When a N interstitial in Ca4TiN4 in P-1, triclinic is calculated with r2SCAN with HSE06 band edges, the (+/2+) thermodynamic transition level above the valence band edge is 0.18 eV. We ran hybrid DFT (HSE06) on a Ca atom occupying a Na lattice site in Na2PtSe2 in Cmc21, orthorhombic (Wyck. 4a, frac. coords. 0 0.06 0) (remark: further charges may be stable) and found that its (-/+) thermodynamic transition level above the valence band edge is 1.67 eV and its (-/+) thermodynamic transition level below the conduction band edge is 0.16 eV. When a vacancy on the O sublattice in monosodium phosphoramidate in P63, hexagonal is calculated with DD-RSH-CAM (remark: further charges may be stable), the (0/2+) thermodynamic transition level above the valence band edge is 4.53 eV and the (0/2+) thermodynamic transition level below the conduction band edge is 5.46 eV. We ran hybrid DFT (HSE06) on an O atom occupying an As lattice site in In3AlAs4 in P-43m, cubic (remark: further charges may be stable) and found that its (-/+) thermodynamic transition level above the valence band edge is 0.81 eV and its (-/+) thermodynamic transition level below the conduction band edge is 0.22 eV. When a Co atom occupying a Zn lattice site in Zn2MoO4(TeO3) in P21, monoclinic (Wyck. 2a, frac. coords. 0.02 0 0.26) is calculated with r2SCAN with HSE06 band edges, the (+/2+) thermodynamic transition level above the valence band edge is 0.71 eV. We ran DD-RSH-CAM on Ge vacancy in NbRhGe in F-43m (remark: further charges may be stable) and found that its (+/2+) thermodynamic transition level above the valence band edge is 0.49 eV, its (+/2+) thermodynamic transition level below the conduction band edge is 0.57 eV, its (0/+) thermodynamic transition level above the valence band edge is 0.65 eV, its (0/+) thermodynamic transition level below the conduction band edge is 0.42 eV, its (-/0) thermodynamic transition level above the valence band edge is 0.87 eV and its (-/0) thermodynamic transition level below the conduction band edge is 0.19 eV. We ran r2SCAN with HSE06 band edges on a Si atom occupying a vanadium lattice site in TlVO(SO4)2 in P212121, orthorhombic and found that its (0/+) thermodynamic transition level above the valence band edge is 1.41 eV and its (0/+) thermodynamic transition level below the conduction band edge is 1.31 eV. We ran hybrid DFT (HSE06) on a vacancy on the In sublattice in luzonite-type In3GaAs4 in P-43m, cubic and found that its (+/3+) thermodynamic transition level above the valence band edge is 0.07 eV, its (+/3+) thermodynamic transition level below the conduction band edge is 0.51 eV, its (0/+) thermodynamic transition level above the valence band edge is 0.58 eV and its (0/+) thermodynamic transition level below the conduction band edge is 0.00 eV. We ran r2SCAN with HSE06 band edges on a vanadium atom occupying a Ga lattice site in GaAlF6 in R-3, rhombohedral and found that its (+/2+) thermodynamic transition level above the valence band edge is 2.11 eV, its (+/2+) thermodynamic transition level below the conduction band edge is 6.82 eV, its (0/+) thermodynamic transition level above the valence band edge is 4.04 eV, its (0/+) thermodynamic transition level below the conduction band edge is 4.89 eV, its (-/0) thermodynamic transition level above the valence band edge is 7.36 eV and its (-/0) thermodynamic transition level below the conduction band edge is 1.57 eV. When an Al-on-N antisite in zincblende aluminum nitride is calculated with r2SCAN with HSE06 band edges (remark: further charges may be stable), the (3+/4+) thermodynamic transition level above the valence band edge is 2.06 eV. When a Nd atom occupying a Sr lattice site in Sr2Sb2O2Se3 in C2/m, monoclinic is calculated with hybrid DFT (HSE06) (remark: By its imaginary polar vibration the perfect crystal would distort at 0 K, and these numbers are for the undistorted form; 4f levels left out), the (-/+) thermodynamic transition level above the valence band edge is 0.76 eV and the (-/+) thermodynamic transition level below the conduction band edge is 0.40 eV. We ran hybrid DFT (HSE06) on a C atom occupying a N lattice site next to an O atom occupying a N lattice site in β-silicon nitride in P63/m, hexagonal (remark: the host may rearrange around C_N–O_N(-2)) and found that its (2-/0) thermodynamic transition level above the valence band edge is 4.54 eV and its (2-/0) thermodynamic transition level below the conduction band edge is 1.24 eV. We ran r2SCAN with HSE06 band edges on a Nb-on-Bi antisite in beta-bismuth niobate (2i site at (0.22, 0.17, 0.13)) and found that its (+/2+) thermodynamic transition level above the valence band edge is 3.24 eV, its (+/2+) thermodynamic transition level below the conduction band edge is 0.60 eV, its (0/+) thermodynamic transition level above the valence band edge is 3.26 eV, its (0/+) thermodynamic transition level below the conduction band edge is 0.59 eV, its (-/0) thermodynamic transition level above the valence band edge is 3.69 eV and its (-/0) thermodynamic transition level below the conduction band edge is 0.15 eV. We ran DD-RSH-CAM on a Nb atom occupying a Sn lattice site in Cd2Sn2SbP3 in C2, monoclinic and found that its (0/+) thermodynamic transition level above the valence band edge is 0.33 eV and its (0/+) thermodynamic transition level below the conduction band edge is 0.46 eV. We ran DD-RSH-CAM on a vacancy on the O sublattice in magnesium orthosilicate in P-3m1, trigonal (6i site at (0.19, 0.81, 0.22)) (remark: further charges may be stable) and found that its (0/2+) thermodynamic transition level above the valence band edge is 5.32 eV and its (0/2+) thermodynamic transition level below the conduction band edge is 3.79 eV. When a Nb atom occupying a Zr lattice site in Hf7ZrO16 in P1, triclinic is calculated with r2SCAN with HSE06 band edges, the (0/+) thermodynamic transition level above the valence band edge is 3.94 eV, the (0/+) thermodynamic transition level below the conduction band edge is 1.96 eV and the (-/0) thermodynamic transition level below the conduction band edge is 1.53 eV. When a Mn atom occupying a Nb lattice site in barium aluminum niobate in Fm-3m, cubic is calculated with r2SCAN with HSE06 band edges, the (+/2+) thermodynamic transition level above the valence band edge is 0.56 eV, the (0/+) thermodynamic transition level above the valence band edge is 0.77 eV, the (0/+) thermodynamic transition level below the conduction band edge is 3.72 eV, the (-/0) thermodynamic transition level above the valence band edge is 1.04 eV and the (-/0) thermodynamic transition level below the conduction band edge is 3.44 eV. When a Si-on-Mg antisite in barium magnesium disilicate in C2/c, monoclinic is calculated with r2SCAN with HSE06 band edges (remark: further charges may be stable), the (2-/0) thermodynamic transition level above the valence band edge is 6.23 eV and the (2-/0) thermodynamic transition level below the conduction band edge is 0.02 eV. When an O interstitial in SrBi2O6 in P-31m, trigonal is calculated with r2SCAN with HSE06 band edges, the (2+/3+) thermodynamic transition level above the valence band edge is 0.92 eV, the (2+/3+) thermodynamic transition level below the conduction band edge is 1.85 eV and the (0/+) thermodynamic transition level below the conduction band edge is 0.88 eV. We ran hybrid DFT (HSE06) on Si vacancy in BaSiO3 in R-3m (site 6c at 0 0 0.38) (remark: further charges may be stable) and found that its (2-/0) thermodynamic transition level above the valence band edge is 0.76 eV, its (4-/2-) thermodynamic transition level above the valence band edge is 1.43 eV and its (4-/2-) thermodynamic transition level below the conduction band edge is 3.88 eV. We ran DD-RSH-CAM on a Sb atom occupying a Ge lattice site in hafnium germanate in I41/a, tetragonal and found that its (-/+) thermodynamic transition level above the valence band edge is 5.18 eV and its (-/+) thermodynamic transition level below the conduction band edge is 2.50 eV. When interstitial Fe in HfO2 in Pca21 is calculated with r2SCAN with HSE06 band edges (remark: further charges may be stable), the (3+/4+) thermodynamic transition level above the valence band edge is 1.05 eV. When a Ca atom occupying a La lattice site in rhombohedral LAO in R-3c, rhombohedral is calculated with PBE0, the (0/+) thermodynamic transition level above the valence band edge is 0.49 eV and the (-/0) thermodynamic transition level above the valence band edge is 0.63 eV. We ran DD-RSH-CAM on a F-on-O antisite in SbO2F in Cc, monoclinic (Wyck. 4a, frac. coords. 0.07 0.08 0.75) (remark: further charges may be stable) and found that its (0/+) thermodynamic transition level above the valence band edge is 4.89 eV, its (0/+) thermodynamic transition level below the conduction band edge is 0.05 eV, its (-/0) thermodynamic transition level above the valence band edge is 4.94 eV and its (-/0) thermodynamic transition level below the conduction band edge is 0.00 eV.